DFT results

Within DFT-PBEsol, PdZrTe2S2 [P2/m] is found to have a DOS within ~0.2 eV of E_F of 0.291 states/eV per atom.